Calculated properties

| Formula | Functional | Nearest-neighbour distance to Co at the foot of the step [Å] | Bader charge at the foot of the step [e] | Absolute value of the Hirshfeld magnetic moment at the step's foot [μB] |
|---|---|---|---|---|
| adsorbed Ag monomer at a type-B step (triangular microfacet) on Co(0001) | RPBE | 2.71 | -0.06 | 0.01 |